DFT results

hexagonal Nb3AlC2 in No. 194; r²SCAN; r2SCAN London penetration depth λL in the clean limit, including any SOC correction 98 nm; r2SCAN superconducting coherence length in the clean limit, including any spin-orbit correction 596 nm; r2SCAN λ⟨ω²⟩ with spin-orbit correction where applied 912 meV²; logarithmic average phonon frequency ω_log in r2SCAN, including any spin-orbit correction 33.4 meV; depairing current density Jd of the defect-free crystal 1.75 MA/cm²